DFT results

compound; case; theory; remark; quadrupole coupling C_Q of ¹⁷O [MHz]
low-density amorphous InGaZnO4 (4.75 g/cm³); "O atom (bonded to 2 In and 1 Ga; 2.84 Å from the defect) at interstitial H (charge -1; as H on metal; nearest metals In at 1.9 Å, In at 2.1 Å, In at 2.8 Å, In at 2.8 Å and Zn at 2.9 Å)"; HSE06 on r2SCAN geometries; "such values missed their lab check; a learned potential made the glass; the structure isn't a minimum in HSE06; usually not the lowest form at this charge"; 4.33